Crystal & System & Functional & Remark & Result \\
\hline
clean TiN(100) surface & reaction Mo(cht)(CO)3 → Mo(cht)(CO)2* + CO* (Mo(cht)(CO)3 = tricarbonyl(cycloheptatriene)molybdenum) at a full inhibitor layer of pyridine (bound by pyridine → C5H4N* + ½ H2; 4.5 per nm²), in-plane cell area 1.78 nm², pressure of the gas 10 Pa & transition-state theory on r2SCAN+rVV10 & not checked against measurements; from a constrained structure, not a true saddle; its electronic state is in doubt; the final products' energy is unknown; with estimated vibrations & log10 of the site-normalised net rate (s⁻¹) at 150 °C, parallel reactions not considered -75.0; log10 of the site-normalised net rate (s⁻¹) at 250 °C, parallel reactions not considered -61.3; log10 of the site-normalised net rate (s⁻¹) at 350 °C, parallel reactions not considered -51.9 \\
bare TiSi2 (C54) (001) & reaction [C2H5O]* + Hf(NMe2)4 → NMe2* + [C2H5O]Hf(NMe2)3 (Hf(NMe2)4 = tetrakis(dimethylamido)hafnium) at a full inhibitor layer of ethanol (bound by EtOH → C2H5O* + H*; 5.1 per nm²), less one molecule per cell,, in-plane cell area 1.57 nm², pressure of the gas 10 Pa & transition-state theory on optB88-vdW//r2SCAN+rVV10 & not checked against measurements; a lower path may exist; from a constrained structure, not a true saddle; other bonds change too; the slab has a lower form; with estimated vibrations & log10 of the site-normalised net rate (s⁻¹) at 150 °C, parallel reactions not considered -15.1; log10 of the site-normalised net rate (s⁻¹) at 250 °C, parallel reactions not considered -13.6; log10 of the site-normalised net rate (s⁻¹) at 350 °C, parallel reactions not considered -12.5 \\
Cu2O(100) with a bridging-OH density of 5.6 nm⁻² (copper native-oxide model), holding the O-MoOF3* left when MoOF4 reacts with O-H* and releases HF & reaction MoOF3* + H2 → MoHOF2* + HF, in-plane cell area 1.43 nm², pressure of the gas 10 Pa & transition-state theory on optB88-vdW//r2SCAN+rVV10 & not checked against measurements; the precursor's own reaction is doubtful & log10 of the site-normalised net rate (s⁻¹) at 150 °C, parallel reactions not considered -11.9; log10 of the site-normalised net rate (s⁻¹) at 250 °C, parallel reactions not considered -8.7; log10 of the site-normalised net rate (s⁻¹) at 350 °C, parallel reactions not considered -6.7; log10 of the site-normalised net rate (s⁻¹) at 450 °C, parallel reactions not considered -5.3 \\
amorphous WO3 with 4.1 OH per nm² (a model of tungsten's native oxide) & reaction O-H* + Mo(PhEt)2 → O-Mo(PhEt)(PhEt·H)* (Mo(PhEt)2 = bis(ethylbenzene)molybdenum), 1.46 nm² cell, gas at 10 Pa & transition-state theory on HSE06-D3(BJ)//r2SCAN+rVV10 & r2SCAN+rVV10 missed its lab check on sticking probabilities; a lower path may exist; a spin crossing wasn't calculated; an electron probably moves on adsorption; its electronic state is in doubt; one patch of a glass that a learned potential made; the adsorbed molecule is an ion; the path runs on past a lower product; the path was followed in a higher electronic state; the product can fall back, so it assumes a further step that takes 1 s; with estimated vibrations & log10 of the site-normalised net rate (s⁻¹) at 150 °C, parallel reactions not considered -7.2; log10 of the site-normalised net rate (s⁻¹) at 250 °C, parallel reactions not considered -7.2; log10 of the site-normalised net rate (s⁻¹) at 350 °C, parallel reactions not considered -8.6; log10 of the site-normalised net rate (s⁻¹) at 450 °C, parallel reactions not considered -9.6 \\
amorphous HfO2 with 6.7×10¹⁴ OH/cm² & reaction Hf(NEtMe)4 → HfC12H32N4(H)* (in which the surface's O-H bond parts, with what it took from the surface in brackets; Hf(NEtMe)4 = tetrakis(ethylmethylamido)hafnium) at a full inhibitor layer of butylphosphonic acid (bound by BuPO3H2 + OH* → PC4H10O3* + H2O; 3.3 per nm²), in-plane cell area 1.19 nm², pressure of the gas 10 Pa & transition-state theory on optB88-vdW//r2SCAN+rVV10 & not checked against measurements; an unconfirmed saddle; one patch of a glass that a learned potential made; the product can fall back, so it assumes a further step that takes 1 s; with estimated vibrations & log10 of the site-normalised net rate (s⁻¹) at 150 °C, parallel reactions not considered -14.5; log10 of the site-normalised net rate (s⁻¹) at 250 °C, parallel reactions not considered -15.3; log10 of the site-normalised net rate (s⁻¹) at 350 °C, parallel reactions not considered -15.7 \\
bare Cu(111) & reaction Ta(NtBu)(NMe2)3 → C10H26N4Ta* + H* (by C-H scission; Ta(NtBu)(NMe2)3 = (tert-butylimido)tris(dimethylamido)tantalum) at a full inhibitor layer of aniline (bound by aniline → C6H6N* + ½ H2; 5.4 per nm²), less one molecule per cell,, 1.48 nm² cell, gas at 10 Pa & transition-state theory on optB88-vdW//r2SCAN+rVV10 & not checked against measurements; a product has no bond to the surface, and might desorb; assumes that the H is carried off; with estimated vibrations & log10 of the site-normalised net rate (s⁻¹) at 150 °C, parallel reactions not considered -16.3; log10 of the site-normalised net rate (s⁻¹) at 250 °C, parallel reactions not considered -14.1; log10 of the site-normalised net rate (s⁻¹) at 350 °C, parallel reactions not considered -12.6 \\
bare Ru(0001) & reaction [C3H3N2]* + HfCl4 → Cl* + [C3H3N2]HfCl3* at a full inhibitor layer of imidazole (bound by imidazole → C3H3N2* + ½ H2; 4.4 per nm²), 1.57 nm² cell, gas at 10 Pa & transition-state theory on r2SCAN+rVV10 & not checked against measurements; from a constrained structure, not a true saddle; the product can fall back, so it assumes a further step that takes 1 s; the top may be a constrained point on the way into the layer; with estimated vibrations & log10 of the site-normalised net rate (s⁻¹) at 150 °C, parallel reactions not considered -4.3; log10 of the site-normalised net rate (s⁻¹) at 250 °C, parallel reactions not considered -1.5; log10 of the site-normalised net rate (s⁻¹) at 350 °C, parallel reactions not considered -1.9 \\
clean W(110) surface & reaction Mo(C6H6)2 → C12H11Mo* + H* (by C-H scission) at a full inhibitor layer of aniline (bound by aniline → C6H6N* + ½ H2; 2.7 per nm²), in-plane cell area 1.48 nm², pressure of the gas 10 Pa & transition-state theory on r2SCAN+rVV10 & not checked against measurements; a structure isn't fully relaxed; assumes that the H is carried off; the inhibitors move aside, over an unknown barrier; with estimated vibrations & log10 of the site-normalised net rate (s⁻¹) at 150 °C, parallel reactions not considered -2.5; log10 of the site-normalised net rate (s⁻¹) at 250 °C, parallel reactions not considered -2.1; log10 of the site-normalised net rate (s⁻¹) at 350 °C, parallel reactions not considered -1.9 \\